formula & case & theory & remark & result \\
\hline
α-cristobalite SiO₂(101) with a single-silanol density of 4.9 nm⁻² & band of the Si-O stretch of OH bonded to Si (mixed with the bend of OH bonded to Si; motion of the slab's own bonds; the higher in wavenumber of 2 such; 2 modes per cell) at the reacting site before the step O-H* + Hf(MeCp)2Me(OMe) → O-Hf(MeCp)2Me* + MeOH, 1.6 nm² surface cell & rev-vdW-DF2 & such values missed their lab check in r2SCAN+rVV10 & harmonic wavenumber (intensity-weighted mean) 939 cm-1 \\
clean Mo(110) & band of the rock of CH3 bonded to Si (mixed with the rock of CH3 bonded to Mo and Si; the higher in wavenumber of 2 such; one mode per cell) at the reacting site before the step F* + SiMe3* → SiMe3F (earlier: SiMe3F dissociates at its bond to F), 1.1 nm² surface cell & rev-vdW-DF2 & such values missed their lab check in r2SCAN+rVV10 & harmonic wavenumber 800 cm-1 \\
a-Al₂O₃ terminated by OH at an areal density of 7.2 nm⁻² & band of the Al-O stretch of OH bonded to Al (mixed with the bend of OH bonded to Al; the 2nd highest in wavenumber of 3 such; one mode per cell), 1.1 nm² surface cell & r2SCAN+rVV10 & such values missed their lab check in r2SCAN+rVV10; one small patch, and a learned potential made the glass & harmonic wavenumber 785 cm-1 \\
(OH + H)/Si(100)-(2×1) with one pair on every dimer and all pairs oriented alike along the row & band of the skeletal bend at Mo bonded to four O (mixed with the motion of the slab's own bonds; one mode per cell) at the reacting site after the step O-H* + O-MoO2Cl* → (O)2MoO2* + HCl (earlier: MoO2Cl2 binds at O-H and loses Cl as HCl), 1.2 nm² surface cell & DFT (PBEsol) & the product may have lower forms; less sure, as it couples to atoms that were held & harmonic wavenumber 328 cm-1 \\